DFT results

hexagonal CeNiAs (11-20) in P63/mmc, hexagonal, slab thickness = 4.0 Å by SevenNet-0 (machine-learned potential) => surface energy γ 1.12 J/m^2
TiGeSi in Imm2, (010) surface, 7.0 Å film by PBE => surface energy γ 1.56 J/m^2
orthorhombic Nb2VN3 (100) in Pmn21, orthorhombic, slab thickness = 7.3 Å by PBE => surface energy γ 2.81 J/m^2
orthorhombic LiTaO3 (010) in Cmcm, orthorhombic, slab thickness = 7.5 Å by PBE (remark: doubtful: it includes the strain energy of another functional's geometry) => surface energy γ 3.14 J/m^2
orthorhombic ordered Hf0.75Ti0.25O2 (010) in Immm, orthorhombic, slab thickness = 10.0 Å by LDA => surface energy γ 1.36 J/m^2
Ga2AlAsSb2 in Imm2, (010) surface, 8.6 Å film by PBE => surface energy γ 0.49 J/m^2
Zn3S2Se in Cc, (010) surface, 17.2 Å film by PBE+D3 (remark: doubtful: it includes the strain energy of another functional's geometry) => surface energy γ 0.73 J/m^2
tetragonal Fe2Ni (110) in I4/mmm, tetragonal, slab thickness = 5.2 Å by PET-OMat-S (machine-learned potential) => surface energy γ 2.48 J/m^2
rhombohedral ordered Na0.5Li0.5Cl (11-20) in R-3m, rhombohedral, slab thickness = 11.3 Å by PBEsol => surface energy γ 0.32 J/m^2
rhombohedral ordered In0.2Al0.8P0.6As0.4 (11-20) in R3m, rhombohedral, slab thickness = 6.0 Å by PBE => surface energy γ 0.77 J/m^2
Cd3SeS2 in Imm2, (100) surface, 4.2 Å film by r2SCAN+D3(BJ) (remark: doubtful: it includes the strain energy of another functional's geometry) => surface energy γ 0.47 J/m^2
γ-TaNO (001), slab thickness = 12.8 Å by PBE (remark: doubtful: it includes the strain energy of another functional's geometry) => surface energy γ 1.03 J/m^2
Ti2C in R-3m, (11-20) surface, 7.7 Å film by PW91 (remark: doubtful: it includes the strain energy of another functional's geometry) => surface energy γ 2.86 J/m^2
W3Mo2 in C2/m, (001) surface, 14.9 Å film by PBEsol => surface energy γ 3.65 J/m^2
rock salt ZnO (110) in Fm-3m, cubic, slab thickness = 9.1 Å by PBE (remark: doubtful: it includes the strain energy of another functional's geometry) => surface energy γ 1.37 J/m^2
rhombohedral ZnSnN2 (11-20) in R3m, rhombohedral, slab thickness = 6.8 Å by MACE-MPA-0 (machine-learned potential) => surface energy γ 1.07 J/m^2
Ta3Ge2Si4 in C222, (001) surface, 20.0 Å film by LDA (remark: doubtful: it includes the strain energy of another functional's geometry) => surface energy γ 2.73 J/m^2
rhombohedral Li3AgPCl (11-20) in R3m, rhombohedral, slab thickness = 10.6 Å by WC (remark: doubtful: it includes the strain energy of another functional's geometry) => surface energy γ 0.35 J/m^2
Hf2RuNi in Fm-3m, (110) surface, 6.8 Å film by rVV10 (remark: doubtful: it includes the strain energy of another functional's geometry) => surface energy γ 1.95 J/m^2
rock salt PbSe (001), slab thickness = 18.5 Å by r2SCAN => surface energy γ 0.22 J/m^2
NiAs-type SnCu in P63/mmc, (10-10) surface, 3.6 Å film by PBE => surface energy γ 0.61 J/m^2
orthorhombic ordered W0.5Mo0.5 (100) in Cmmm, orthorhombic, slab thickness = 7.8 Å by EAM (force field) => surface energy γ 2.77 J/m^2
alpha-ThSi2 (110), slab thickness = 7.2 Å by MACE-MPA-0 (machine-learned potential) => surface energy γ 1.01 J/m^2
tetragonal Ni3Fe (100) in I4/mmm, tetragonal, slab thickness = 3.5 Å by LDA => surface energy γ 3.34 J/m^2
ScAlN2 in P4/mmm, (110) surface, 8.7 Å film by PBEsol (remark: doubtful: it includes the strain energy of another functional's geometry) => surface energy γ 1.21 J/m^2
cubic ZrNF (110) in F-43m, cubic, slab thickness = 5.5 Å by AM05 => surface energy γ 1.18 J/m^2
trigonal TiW2 (11-20) in P-3m1, trigonal, slab thickness = 11.1 Å by PBEsol => surface energy γ 2.92 J/m^2
trigonal ordered Mg0.5Hg0.5Se0.5Te0.5 (11-20) in P3m1, trigonal, slab thickness = 8.9 Å by revTPSS (remark: doubtful: it includes the strain energy of another functional's geometry) => surface energy γ 0.17 J/m^2
tetragonal NbAs (110) in I41md, tetragonal, slab thickness = 4.9 Å by PBEsol => surface energy γ 1.82 J/m^2
monoclinic HfO2 (010), slab thickness = 10.4 Å by PET-OMat-S (machine-learned potential) => surface energy γ 2.44 J/m^2
L10 NiFe in P4/mmm, (101) surface, 4.1 Å film by PBE => surface energy γ 2.11 J/m^2
trigonal Sc2CSe (11-20) in P3m1, trigonal, slab thickness = 3.8 Å by PET-MAD-S 1.6+D3(BJ) (machine-learned potential) => surface energy γ 0.40 J/m^2